compound, case, theory, remark, result
substitutional zinc on an titanium site in a-Ti35Al15N50, average over sites, PBEsol on r2SCAN geometries, not checked against measurements; a learned potential made the glass; other atoms move most in some hops; only 2 sites gave a value; sites were chosen for an easy hop of the host's atom, barrier to hop into a neighbouring Ti vacancy 0.52 eV
substitutional indium on an titanium site in a-TiSi, average over sites, PBEsol on r2SCAN geometries, not checked against measurements; a learned potential made the glass; only 2 sites gave a value; sites were chosen for an easy hop of the host's atom, barrier to hop into a neighbouring Ti vacancy 0.27 eV; activation energy of the vacancy hop relative to Ti's own (barrier difference less binding) -0.75 eV
substitutional antimony on an titanium site in a-TiSi, average over sites, RPBE on r2SCAN geometries, not checked against measurements; a learned potential made the glass; only 2 sites gave a value; sites were chosen for an easy hop of the host's atom, barrier to hop into a neighbouring Ti vacancy 0.43 eV